{"compound": "WN (tungsten mononitride)", "space_group": "Pm-3m", "system": "B interstitial, most favorable position, B 6-fold coordinated by W", "method": "r2SCAN", "shortest B-W interatomic distance [Å]": 2.15, "separation of the boron atom from the closest ideal B-neighboring tungsten lattice site [Å]": 2.05}